At the PBEsol level, tetragonal TiNb2Ge2 (P4/mbm, no. 127) shows a cell volume per atom of 16 Å3/atom. At the PBEsol level, rhombohedral LaIr2PdAl4 (R-3m, no. 166) shows a cell volume per atom of 17 Å3/atom. At the r2SCAN level, RbTlS (P3m1) shows a cell volume per atom of 35 Å3/atom. At the r2SCAN+D3(BJ)-ATM level, Rb2PdSSe (Cmc21) shows a cell volume per atom of 28 Å3/atom. According to r2SCAN+D3(BJ), Pd4Pt2AlIn (I4/mmm) has a cell volume per atom of 15 Å3/atom. At the PBEsol level, La3Al2Tl2Sn2 (Cm) shows a cell volume per atom of 27 Å3/atom. According to r2SCAN, monoclinic Ca2PdPtIn (C2, no. 5) has a cell volume per atom of 23 Å3/atom. According to rVV10, monoclinic Nb2WS6 (C2/m, no. 12) has a cell volume per atom of 20 Å3/atom. According to r2SCAN, Ca2Ti3O8 (C2/m) has a cell volume per atom of 12 Å3/atom. According to PET-OMat-S (machine-learned potential), monoclinic Ag2Au7Cu (Pm, no. 6) has a cell volume per atom of 17 Å3/atom. At the PET-OMat-S (machine-learned potential) level, monoclinic Ag2SiSe3 (P21/c, no. 14) shows a cell volume per atom of 25 Å3/atom. At the optPBE-vdW level, orthorhombic Zn8SeTe7 (Pmm2, no. 25) shows a cell volume per atom of 29 Å3/atom.